Q: What does optPBE-vdW give for TiPdAu (space group Cmmm) (SL with (m, n) = (1, 1))?
A: The mean density of states in a window of roughly ±0.4 eV centred on EF is 0.605 states/eV per atom.

Q: What does HSE06 give for La2NiPtGe4 (space group Amm2) (SL with (m, n) = (1, 1))?
A: The mean density of states in a window of roughly ±0.4 eV centred on EF is 0.324 states/eV per atom.